Calculated properties

r²SCAN predicts that the (100) surface of U2Ni2In in P4/mbm (3.7 Å film) (remark: doubtful) has a work function of 2.54 eV.
GGA-PBEsol gives a (101)-oriented surface of tetragonal RhPt2Zn3 in P4/mmm (11.4-Å-thick slab) a work function of 4.67 eV.
r²SCAN gives a (111)-oriented surface of cubic YbPt3 in Pm-3m (9.3-Å-thick slab) a work function of 4.13 eV.
HSE06+D3(BJ) gives an atomically thin sheet of orthorhombic TaMoS3Se in Pmc21 (1L) (remark: doubtful) a work function of 6.14 eV.
mBEEF gives a (10-10) film of Ta2NbP3 (about 10 Å thick ({11-20} on the underlying hexagonal axes), with Ti for the outermost Ta) a work function of 4.02 eV.
optB88-vdW predicts that a (100)-oriented surface of tetragonal SrAg2Zn2 in P4/nmm (4.5-Å-thick slab) (remark: doubtful) has a work function of 3.70 eV.
HISS predicts that a (001)-oriented surface of orthorhombic WNiSi in Pnma (10.4-Å-thick slab) has a work function of 4.61 eV.
WC predicts that a (11-20)-oriented surface of trigonal Na2Nb2Se3S in P3m1 (7.0-Å-thick slab) has a work function of 3.59 eV.
r²SCAN predicts that a (100)-oriented surface of orthorhombic Sc5BiSe4 in Immm (7.8-Å-thick slab) has a work function of 3.40 eV.
HSE predicts that a (100)-oriented surface of tetragonal HfNb4N5 in I4/m (14.1-Å-thick slab) has a work function of 3.11 eV.
r²SCAN predicts that the (101) surface of V5Si3 in I4/mcm (8.4 Å film) has a work function of 4.35 eV.
r²SCAN predicts that a (101)-oriented surface of tetragonal W4Rh5Zn in P4/mmm (5.4-Å-thick slab) has a work function of 4.28 eV.
GGA-PBEsol gives a (001)-oriented surface of monoclinic NiAu2 in C2/m (20.1-Å-thick slab) a work function of 5.04 eV.
GGA-PBEsol gives a (010)-oriented surface of orthorhombic Pd5Ni4 in Immm (8.0-Å-thick slab) a work function of 4.70 eV.
r²SCAN predicts that the (100) surface of K2CuNbS4 in Fddd (4.1 Å film) has a work function of 3.60 eV.
DFT-LDA gives a (11-20)-oriented surface of hexagonal Mo2CSi in P-6m2 (8.9-Å-thick slab) a work function of 4.50 eV.
r2SCAN+rVV10 gives a (100)-oriented surface of tetragonal MgNiP in P4/nmm (9.4-Å-thick slab) a work function of 4.23 eV.
HSEsol gives a (10-10) film of La6GaSn2 (about 7 Å thick (on the ordered crystal's own axes), with Sc for the outermost La) a work function of 3.29 eV.
r2SCAN+SOC predicts that a (001)-oriented surface of epsilon-Cu3Sn in Pmmn (14.3-Å-thick slab) has a work function of 4.57 eV.
GGA-PBEsol predicts that a (100) slab of ZrAuCu (ca. 8 Å thick) has a work function of 4.06 eV.
When InAs (F-43m) is measured, the work function is 4.9 eV (single crystal, (110) face, n-type). v2-sregTM predicts that a (110)-oriented surface of B1 InAs (4.0-Å-thick slab) has a work function of 4.66 eV.
HSE12 predicts that a (101)-oriented surface of tetragonal Ta2W3 in P4/mmm (12.5-Å-thick slab) has a work function of 3.71 eV.
r²SCAN predicts that the (11-20) surface of Co2AgAl in P-6m2 (8.0 Å film) has a work function of 4.18 eV.
vdW-DF2 gives a (10-10)-oriented surface of hexagonal NiNbP2 in P63/mmc (11.6-Å-thick slab) a work function of 5.21 eV.
r2SCAN+SOC predicts that a (100)-oriented surface of tetragonal MgPt5Ag2 in I4/mmm (5.9-Å-thick slab) has a work function of 4.96 eV.
r2SCAN+SOC predicts that a (110)-oriented surface of tetragonal MgRh2Al in P4/mmm (10.6-Å-thick slab) has a work function of 4.44 eV.
r2SCAN+rVV10 gives a (100)-oriented surface of monoclinic Au3Ag4 in C2/m (12.3-Å-thick slab) a work function of 4.85 eV.
r²SCAN predicts that a (11-20)-oriented surface of hexagonal V4InGaC2 in P-6m2 (5.9-Å-thick slab) has a work function of 3.95 eV.
r²SCAN predicts that the (110) surface of Ta2WMn in Fm-3m (8.8 Å film) (remark: doubtful) has a work function of 4.80 eV.
GGA-PBEsol predicts that a (110) slab of Pd2Au8Ag (~8 Å thick, indexed on the ordered crystal's axes, outermost Au replaced by Cu) has a work function of 4.96 eV.
r2SCAN+D3(BJ)-ATM gives the (100) surface of Ca2AlF8 in C2/m (8.8 Å film) a work function of 8.05 eV.
GGA-PBEsol gives the (001) surface of NpSi in Cmcm (17.0 Å film) a work function of 4.22 eV.